Computed values

Task: estimate the HSE06 result for V_O + S near the interface of a-SiO2 on a-InGaZnO4 (0.8 angstroms inside the InGaZnO4 (amorphous) from interface 1) (remark: one site in one model; a metastable level; this method missed its lab check).
Answer: (+1/0) charge transition level above the a-InGaZnO4 VBM 1.34 eV

Task: estimate the HISS result for an O vacancy with added 2 Cl near the interface of amorphous Al2O3 on amorphous InGaZnO4 (0.2 Å into the amorphous InGaZnO4 from interface 1) (remark: one site in one model; a metastable level in HSE06; the glass itself may hold the carrier; the same calculation in HSE06 missed its lab check).
Answer: (+2/+1) charge transition level above the a-InGaZnO4 VBM 2.57 eV